[r²SCAN, initial state alone] RbK2ScF6 (Fm-3m), element: Rb: average Rb 3d5/2 binding energy in the initial-state approximation = 104.07 eV, range of initial-state Rb 3d5/2 binding energies across sites = 0.00 eV